{"compound": "TaPt2", "system": "(001)-cut slab, thickness: approx. 10 Å", "method": "DFT-r2SCAN", "E_vac − EF [eV]": 4.96}
{"compound": "RuNiSi", "system": "(001)-cut slab, around 10 Å in thickness, indices relative to the ordered structure's axes", "method": "DFT-HSE06", "E_vac − EF [eV]": 4.76}
{"compound": "Fe2Sn13", "space_group": "P-1", "system": "(100) surface, 13.6 Å film", "method": "N12", "E_vac − EF [eV]": 3.83}
{"compound": "BaMgAu", "system": "(101)-cut slab, around 12 Å in thickness, indices relative to the ordered structure's axes", "method": "DFT-HSE06", "E_vac − EF [eV]": 3.36}
{"compound": "TiBi2(100) slab", "space_group": "Fddd, no. 70", "system": "8.6 Å thick", "method": "DFT-PBEsol", "E_vac − EF [eV]": 4.15}
{"compound": "GdAl2Si2(11-20) slab", "space_group": "P-3m1, no. 164", "system": "4.2 Å thick", "method": "DFT-HSE06", "E_vac − EF [eV]": 3.87}
{"compound": "MgPt2Si2(100) slab", "space_group": "C2/m, no. 12", "system": "9.9 Å thick", "method": "HISS", "E_vac − EF [eV]": 4.33}
{"compound": "LiTl", "space_group": "Pm-3m", "system": "(110) surface, 12.1 Å film", "method": "DFT-r2SCAN", "E_vac − EF [eV]": 3.56}